With r²SCAN+U, we obtain for Zr2CrBa3O9 [C2/m, No. 12] a calculated energy gap of 0.66 eV.
With DFT (r2SCAN), we obtain for Ca2RbCs2F7 [I4/mmm, No. 139] a calculated energy gap of 7.13 eV.
With hybrid DFT (HSE06), we obtain for Rb3LaDy2Te6 [C2/m] (remark: 4f levels left out) a calculated energy gap of 2.05 eV.
With hybrid DFT (HSE06), we obtain for Pb2SrRb2S4 [C2/m, No. 12] a calculated energy gap of 1.95 eV.
Calculations on RbCsSiO2S [C2/m, No. 12] with hybrid DFT (HSE06) yield a calculated energy gap of 4.79 eV.
With hybrid DFT (HSE06), we obtain for BaW16O56P4 [C2/m, No. 12] a calculated energy gap of 0.00 eV.
Calculations on CoAgZn6 [Pmm2] with DFT (r2SCAN) yield a calculated energy gap of 0.00 eV.
With r²SCAN+U, we obtain for NiKRb2F6 [I4/mmm, No. 139] a calculated energy gap of 1.15 eV.
With DFT (r2SCAN), we obtain for AlCu3Pt4 [I4/mmm, No. 139] a calculated energy gap of 0.00 eV.
Calculations on Sr3LaCu4O8 [Pmc21] with hybrid DFT (HSE06) yield a calculated energy gap of 2.56 eV.
Calculations on C11H13NO3S [P-1] with hybrid DFT (HSE06) yield a calculated energy gap of 3.59 eV.
Calculations on MoGe2 [P6_222, No. 180] with DFT (r2SCAN) yield a calculated energy gap of 0.00 eV. In experiments on MoGe2 (phase not stated), the band gap is 0 eV (metallic, no gap).